First-principles data

| compound | space group | system | theory | result |
|---|---|---|---|---|
| Sr3Ta2TiO9 | P-3m1 | - | HSE06 | average volume per atom 13 Å3/atom |
| Al2Mg3S6 | R3 | on the lattice of Mg3Al2Se6 | PET-OMAD-S (machine-learned potential) | bulk modulus K 24 GPa |
| AsCrS4 | C2/m | started as C2/m (form 1) | r²SCAN+rVV10 | unit-cell edge length a 11.29 Å; unit-cell edge length b 7.264 Å; unit-cell edge length c 6.141 Å; density 3.365 g/cc; average nearest-neighbor distance ⟨d_NN⟩ 2.215 Å; β (conventional cell) 90.92 degrees |
| TaNb3N4 | Pmm2 | - | GGA-PBEsol | average volume per atom 10 Å3/atom |